DFT results

[DFT-HSE06] 4H-SiC [P63mc], N substitutional on C neighboring an Al substitutional on Si, ground-state configuration in each charge state (remark: not checked against measurements): ΔEf (q = 0) at a hydrostatic volume change ΔV/V0 = -1.5% = 10 meV, ΔEf (q = 0) at a hydrostatic volume change ΔV/V0 = +1.5% = -11 meV, change in defect formation energy at -2% biaxial strain in the (001) plane for charge state 0 = 39 meV, change in defect formation energy at +2% biaxial strain in the (001) plane for charge state 0 = -54 meV, formation enthalpy change of the defect in charge state 0 with uniaxial loading along [100] to -1% strain, preferred orientation = 4 meV, formation enthalpy change of the defect in charge state 0 with uniaxial loading along [100] to +1% strain, preferred orientation = -13 meV